Calculated properties

When substitutional Sn on the Zn site adjacent to a vacancy on the Zn sublattice (Sn_Zn–V_Zn) in wurtzite zinc monoxide (#186) (charge +2, spin 1, about Cs symmetry, nucleus: Zn with 4 O at 1.94 to 2.00 Å, 2.0 Å from the atom with the most spin, mean of 2 alike) is calculated with DD-PBE0 on HSE06 geometries, the quadrupole coupling constant of ⁶⁷Zn is 16.8 MHz and the integrated spin magnetization in the atom's Voronoi volume is 0.007 electrons.